{"formula": "InGaO3", "sg": "R3c", "case": "Cd substituting for In, 1 in 8", "xc": "DFT (PBEsol)", "cell length a [Å]": 5.275, "c lattice constant [Å]": 13.81, "mean dopant-site bond length (CN = 6) [Å]": 2.259, "lattice volume change on a per-atom basis [%]": 0.250}
{"formula": "pyrargyrite Ag3SbS3", "sg": "R3c", "case": "Ti substituting for Sb, 1 in 4", "xc": "DFT-LDA", "total spin magnetic moment of the cell [Bohr magnetons]": 1, "maximum local spin moment [Bohr magnetons]": 0.562}
{"formula": "W₄GeSi₇", "sg": "Amm2", "case": "neutral vacant Si site (VSi) (site 4 of 5), 24 atoms per supercell, pure elements as reference", "xc": "DFT (PBE)", "E_form [eV]": 2.4}
{"formula": "AlWN₂(112̄0) slab", "sg": "P3m1", "case": "thickness t = 9.0 Å", "xc": "optB86b-vdW", "DOS within ~0.2 eV of EF [states/eV per atom]": 0.272}
{"formula": "Rh", "sg": "Fm3̄m", "xc": "DFT (PBEsol)", "cell length a [Å]": 3.783, "ρ_calc [g/cm^3]": 12.62, "average distance from each atom to its closest neighbor [Å]": 2.675, "minimum nearest-neighbour distance [Å]": 2.675, "observed": "a = 3.8 Å (fcc), density = 12.41 g/cm³ (wrought metal)"}
{"formula": "WMoO₆", "sg": "P4mm", "xc": "DFT (PBEsol)", "V/N [Å^3/atom]": 14}
{"formula": "RuLi₂Sb₂(010) slab", "sg": "Cmcm", "case": "thickness t = 14.0 Å", "xc": "DFT (PBEsol)", "average distance from each atom to its closest neighbor [Å]": 2.728, "distance between the top and bottom atomic planes of the slab [Å]": 11.81, "minimum nearest-neighbour distance [Å]": 2.484}
{"formula": "PdPtGeSi(100) slab", "sg": "Pmn2₁", "case": "thickness t = 5.4 Å", "xc": "DFT (PBE)", "DOS within ~0.2 eV of EF [states/eV per atom]": 0.451}
{"formula": "ZnCdMg₂O₄", "sg": "Pm", "xc": "DFT-LDA", "V/N [Å^3/atom]": 13}
{"formula": "Zr4C3N", "sg": "R-3m", "case": "Hf substituting for Zr (next to 6 C), 25% Hf", "xc": "DFT (PBE)", "DOS within ~0.4 eV of EF [states/eV per atom]": 0.172}
{"formula": "NbTaAsP(100) slab", "sg": "Imm2", "case": "thickness t = 8.3 Å", "xc": "DFT-LDA", "average distance from each atom to its closest neighbor [Å]": 2.471, "distance between the top and bottom atomic planes of the slab [Å]": 6.893, "minimum nearest-neighbour distance [Å]": 2.342}
{"formula": "TiAsTe", "sg": "Immm", "case": "(100) surface, 7.1 Å film", "xc": "DFT (PBEsol)", "work function Φ [eV]": 4.6}
{"formula": "WMo", "sg": "Cmmm", "case": "(010) surface, 9.0 Å film", "xc": "r2SCAN meta-GGA", "E_surf [J/m2]": 3.3}
{"formula": "PbRb₂Cl₆", "sg": "Fm3̄m", "case": "neutral interstitial H atom (Hᵢ), calculated in a cell of 36 atoms", "xc": "r2SCAN meta-GGA", "maximum host-atom displacement Δr_max [Å]": 0.014}
{"formula": "NbTaVC₃", "sg": "P1̄", "case": "neutral vacant Ta site (Va_Ta), calculated in a cell of 24 atoms", "xc": "r2SCAN meta-GGA", "DOS within ~0.4 eV of EF [states/eV per atom]": 0.333}
{"formula": "LaYTa2O8", "sg": "P2", "case": "W substituting for Ta (site 2 of 2), 1 in 4", "xc": "HSE06@PBE", "calculated largest eigenvalue gap in the neighborhood of the Fermi level [eV]": 3.495, "calculated energy of the lowest unoccupied state relative to the highest occupied state [eV]": 1.673, "total spin magnetic moment of the cell [Bohr magnetons]": 1, "maximum local spin moment [Bohr magnetons]": 0.616}